Simulation summary

[HSE06] Sr3Ir2O8 (space group P-6, No. 174), temperature: 300 (remark: without scattering by spins): lattice thermal conductivity in its best direction at 300 K by the Boltzmann equation in HSE06 = 11.47 W/(m K), mean lattice thermal conductivity with one isotope of each element at 300 K by the Boltzmann equation in HSE06 = 5.99 W/(m K), lattice thermal conductivity along a at 300 K by the Boltzmann equation in HSE06 = 3.04 W/(m K), lattice thermal conductivity along b at 300 K by the Boltzmann equation in HSE06 = 3.04 W/(m K), lattice thermal conductivity along c at 300 K by the Boltzmann equation in HSE06 = 11.47 W/(m K)
[r2SCAN] LaSn3SiP3S12 (space group P1): shear modulus = 16 GPa, Young's modulus = 40 GPa
[r2SCAN with the gap of HSE06, with independent particles] ZrS2 (space group P-3m1, No. 164), gap: HSE06: highest principal long-wave refractive index = 3.07, energy of the single oscillator that stands for its dispersion = 4.2 eV
[r2SCAN] GdMnNi2Cu2(221) slab (space group Cmmm, No. 65): surface energy = 1.71 J/m2
[r2SCAN] LiPd2 (space group R-3m, No. 166), spin-orbit: if heavy: phonon-limited resistivity at 300 K along the best direction in r2SCAN, with any correction for spin-orbit coupling = 4.08 μΩ cm, ratio of the highest to the lowest resistivity by direction in r2SCAN, with any correction for spin-orbit coupling = 3.45, phonon-limited resistivity at 77 K by Ziman's formula in r2SCAN, with any correction for spin-orbit coupling = 0.88 μΩ cm, rise of the phonon-limited resistivity with temperature at 300 K in r2SCAN, with any correction for spin-orbit coupling = 0.362 % per K, Drude lifetime of the electrons at 300 K in r2SCAN, with any correction for spin-orbit coupling = 22.1 fs, plasma energy in r2SCAN, with any correction for spin-orbit coupling = 6.43 eV
[r2SCAN] L12 MgAg3 (space group Pm-3m, No. 221): energy of formation = -0.13 eV/atom
[r2SCAN+rVV10] Hf3NbRe3Os (space group P4mm): volume = 16.9 Å³/atom
[Boltzmann equation in the hybrid HSE06] ZnPd3O7 (space group R-3, No. 148), temperature: 300: mean lattice thermal conductivity at 300 K by the Boltzmann equation in HSE06 = 42.17 W/(m K), lattice thermal conductivity in its worst direction at 300 K by the Boltzmann equation in HSE06 = 8.92 W/(m K), ratio of the best direction's lattice thermal conductivity to the worst's at 300 K by the Boltzmann equation in HSE06 = 6.59, mean width of the phonons, as a share of their frequency, at 300 K by the Boltzmann equation in HSE06 = 0.60 %, share of the lattice thermal conductivity that is tunnelling between modes at 300 K by the Boltzmann equation in HSE06 = 1.00 %
[HSE06] Cu2HfSe3 (space group C2/m, No. 12): computed band gap = 1.39 eV
[r2SCAN] CaScO2 (space group Fd-3m, No. 227): energy of formation = -3.14 eV/atom
[r2SCAN+rVV10] RbLi2I2Br (space group Imm2, No. 44): shear modulus = 5 GPa, Young's modulus = 14 GPa
[isotropic Eliashberg theory in PBEsol] VB3 (space group R-3m, No. 166): superconducting temperature by isotropic Eliashberg theory = 0.1 K
[r2SCAN] W2ReB2C2 (space group P63mc): shear modulus = 295 GPa, Young's modulus = 704 GPa
[MPB, on r2SCAN with the gap of HSE06] SnGe7B24 (space group Cm, No. 8): least pitch of two waveguides at 1550 nm = 1031 nm
[HSE06] LiB6C (space group Amm2, No. 38): energy of formation = -0.19 eV/atom
[r2SCAN] CuBe2GaTe4 (space group I-4, No. 82): net moment = 0.00 μB/atom